TiTaVRh intermetallic in #216 / DFT (PBEsol) / resistivity at 300 K: 18.5 μΩ cm